Computed values

Q: What does SCAN give for chalcopyrite copper aluminum disulfide?
A: The total magnetic moment per atom is 0.00 μB/atom.

Q: What does r2SCAN+rVV10 give for RhAsS (P213)?
A: The volume per atom is 16.2 Å3/atom.

Task: estimate the r2SCAN meta-GGA result for Nd7Mn9O28 (Pm).
Answer: formation energy -2.71 eV per atom

Q: What does r2SCAN meta-GGA give for VFe4CoSi2 (R3m)?
A: The formation energy is -0.33 eV per atom.